amorphous HfO2 with 6.7 OH/nm², reaction [C6H5N]H* + Y(MeCp)3 → [C6H5N]Y(MeCp)2* + MeCpH (Y(MeCp)3 = tris(methylcyclopentadienyl)yttrium) at a full inhibitor layer of aniline (bound by aniline + OH* → C6H6N* + H2O; 4.2 per nm²), in-plane cell area 1.19 nm², pressure of the gas 10 Pa | transition-state theory on r2SCAN+rVV10 (remark: not checked against measurements; from a constrained structure, not a true saddle; one patch of a glass that a learned potential made; the final products' energy is unknown; with estimated vibrations) | log10 of the net rate per site in s⁻¹, ignoring competing reactions (150 °C): -37.7 | log10 of the net rate per site in s⁻¹, ignoring competing reactions (250 °C): -31.1 | log10 of the net rate per site in s⁻¹, ignoring competing reactions (350 °C): -26.6